Na2AlVF7 in Imma, orthorhombic
functional: HSE06 hybrid DFT
largest absolute integrated magnetization in any V atomic sphere: 2.24 Bohr magnetons

ZnCr2O4 in Fd-3m
functional: HSE06 hybrid DFT
largest absolute integrated magnetization in any Cr atomic sphere: 2.46 Bohr magnetons

KWF6 in Immm, orthorhombic
functional: HSE06 hybrid DFT
largest absolute integrated magnetization in any W atomic sphere: 0.44 Bohr magnetons

K3MnO3 in P21/c, monoclinic
functional: HSE06 hybrid DFT
largest absolute integrated magnetization in any Mn atomic sphere: 3.11 Bohr magnetons

NaCa2MnCl8 in P2/m
functional: HSE06 hybrid DFT
largest absolute integrated magnetization in any Mn atomic sphere: 3.77 Bohr magnetons

KN2 in C2/m, monoclinic
functional: HSE06 hybrid DFT
largest absolute integrated magnetization in any N atomic sphere: 0.14 Bohr magnetons

RbBiMnI6 in P312, trigonal
functional: HSE06 hybrid DFT
largest absolute integrated magnetization in any Mn atomic sphere: 4.63 Bohr magnetons

olivine MgFeSiO4
functional: HSE06 hybrid DFT
largest absolute integrated magnetization in any Fe atomic sphere: 3.47 Bohr magnetons

Na2Cr(CO3)(PO4) in P21/m
functional: HSE06 hybrid DFT
largest absolute integrated magnetization in any Cr atomic sphere: 2.49 Bohr magnetons

TlVBr4 in C2/m
functional: HSE06 hybrid DFT
largest absolute integrated magnetization in any V atomic sphere: 1.86 Bohr magnetons

K2NaPbF8 in P2/m, monoclinic
functional: HSE06 hybrid DFT
largest absolute integrated magnetization in any F atomic sphere: 0.48 Bohr magnetons

Ba3PtO5 in P4/mbm, tetragonal
functional: HSE06 hybrid DFT
largest absolute integrated magnetization in any Pt atomic sphere: 0.71 Bohr magnetons
largest absolute integrated magnetization in any O atomic sphere: 0.22 Bohr magnetons